Calculated properties

C in Fd-3m, Si on C's site next to a vacancy of C, charge +1, spin 1/2, about C2h symmetry, nucleus: Si with 6 C at 1.98 to 2.00 Å, part of the defect, 1.98 Å from the atom with the most spin by r2SCAN on HSE06 geometries → spin density integrated over the atom's Voronoi cell 0.010 electrons
corundum (Al<sub>2</sub>O<sub>3</sub>), V<sub>O</sub>-Ge<sub>Al</sub> complex, total spin moment of 0 μB in the -1 charge state and 1 μB in the -2 charge state by HISS (remark: one vibration describes it poorly; such values missed their lab check) → Huang-Rhys parameter for charge state -1, from the relaxed geometry of charge state -2 46, accepting-mode phonon energy ħΩ for charge state -1, along the -1/-2 configuration coordinate 26 meV, Huang-Rhys parameter for charge state -2, from the relaxed geometry of charge state -1 78, accepting-mode phonon energy ħΩ for charge state -2, along the -1/-2 configuration coordinate 27 meV